Computed values

According to r2SCAN, ordered ZnGe0.5Si0.5N2 in I-4 (temperature: 300, carriers: electrons, doping: 19) has a longitudinal modulus, as AMSET was given it of 355 GPa.
At the strained cells' stresses (r²SCAN+rVV10) level, As2Te2Se in P21/c (temperature: 600, bands: hse06, carriers: electrons, doping: 19) shows a longitudinal modulus, as AMSET was given it of 33 GPa.
At the strained cells' stresses (r²SCAN) level, zinc-blende BePo in F-43m (temperature: 600, bands: hse06, carriers: electrons, doping: 19) shows a longitudinal modulus, as AMSET was given it of 97 GPa.
At the strained cells' stresses (r²SCAN) level, BaGe2As2 in P42mc (temperature: 900, bands: hse06, carriers: holes, doping: 19) shows a longitudinal modulus, as AMSET was given it of 91 GPa.
According to strained cells' stresses (r²SCAN+rVV10), Sr2GeI2 in P21/m (temperature: 600, bands: hse06, carriers: electrons, doping: 19) has a longitudinal modulus, as AMSET was given it of 48 GPa.
According to strained cells' stresses (r²SCAN+U), ordered Na0.5Li0.5Ag3NiPdO6 in R3 (temperature: 600, bands: hse06, carriers: electrons, doping: 19) has a longitudinal modulus, as AMSET was given it of 188 GPa.
According to strained cells' stresses (r²SCAN), Mg4Sb2Te in R-3m (temperature: 300, bands: hse06, carriers: electrons, doping: 19) has a longitudinal modulus, as AMSET was given it of 78 GPa.
According to strained cells' stresses (r²SCAN), ordered Hg0.5Zn0.5Ga2O4 in F-43m (temperature: 300, bands: hse06, carriers: electrons, doping: 19) has a longitudinal modulus, as AMSET was given it of 266 GPa.
According to strained cells' stresses (r²SCAN+rVV10), Ag3TaTe4 in P-43m (temperature: 600, bands: hse06, carriers: holes, doping: 19) has a longitudinal modulus, as AMSET was given it of 36 GPa.
At the strained cells' stresses (r²SCAN+rVV10) level, TlBiSe2 in R-3m (temperature: 600, bands: hse06, carriers: electrons, doping: 19) shows a longitudinal modulus, as AMSET was given it of 73 GPa.
According to strained cells' stresses (r²SCAN+rVV10), ZnSnTe2 in R3m (temperature: 600, bands: hse06, carriers: holes, doping: 19) has a longitudinal modulus, as AMSET was given it of 59 GPa.
At the strained cells' stresses (r²SCAN+rVV10) level, PtSiS in P213 (temperature: 900, bands: hse06, carriers: holes, doping: 19) shows a longitudinal modulus, as AMSET was given it of 290 GPa.
According to strained cells' stresses (r²SCAN+rVV10), the lead zinc telluride PbZnTe2 in R3m (temperature: 600, bands: hse06, carriers: holes, doping: 19) has a longitudinal modulus, as AMSET was given it of 61 GPa.
At the strained cells' stresses (r²SCAN+rVV10) level, ordered CdAs0.25P0.75 in P21 (temperature: 600, bands: hse06, carriers: holes, doping: 19) shows a longitudinal modulus, as AMSET was given it of 111 GPa.
At the strained cells' stresses (r²SCAN) level, ordered IrHg0.5Zn0.5In2 in P42/m (temperature: 600, bands: hse06, carriers: holes, doping: 19) shows a longitudinal modulus, as AMSET was given it of 175 GPa.
According to strained cells' stresses (r²SCAN), Te5Se in P2/c (temperature: 300, bands: hse06, carriers: holes, doping: 19) has a longitudinal modulus, as AMSET was given it of 19 GPa.
According to strained cells' stresses (r²SCAN+rVV10), Te8S in C2 (temperature: 300, bands: hse06, carriers: holes, doping: 19) has a longitudinal modulus, as AMSET was given it of 42 GPa.
At the strained cells' stresses (r²SCAN) level, Rb2GaAlSn4 in Cc (temperature: 600, bands: hse06, carriers: holes, doping: 19) shows a longitudinal modulus, as AMSET was given it of 73 GPa.
At the strained cells' stresses (r²SCAN) level, Ag2ZnGeTe4 in I-4 (temperature: 900, bands: hse06, carriers: holes, doping: 19) shows a longitudinal modulus, as AMSET was given it of 68 GPa.
At the strained cells' stresses (r²SCAN) level, InS (indium(II) sulfide) in Pnnm (temperature: 600, bands: hse06, carriers: holes, doping: 19) shows a longitudinal modulus, as AMSET was given it of 53 GPa.
At the strained cells' stresses (r²SCAN) level, the potassium indium antimonide KInSb4 in Fdd2 (temperature: 300, bands: hse06, carriers: electrons, doping: 19) shows a longitudinal modulus, as AMSET was given it of 44 GPa.
According to strained cells' stresses (r²SCAN), Sc5Pt2Au3PbSn2Bi2 in Imm2 (temperature: 300, bands: hse06, carriers: holes, doping: 19) has a longitudinal modulus, as AMSET was given it of 162 GPa.
At the strained cells' stresses (r²SCAN) level, Cu2CdGeSe2S2 in C2 shows a longitudinal modulus, as AMSET was given it of 107 GPa.
According to strained cells' stresses (r²SCAN+rVV10), ordered In0.5Al0.5Sb in I-42d (temperature: 300, carriers: electrons, doping: 19) has a longitudinal modulus, as AMSET was given it of 88 GPa.